DFT results

- wurtzite CdSe: PET-MAD-S 1.6 (machine-learned potential) (remark: without LO-TO splitting) highest zone-center phonon frequency 183 cm-1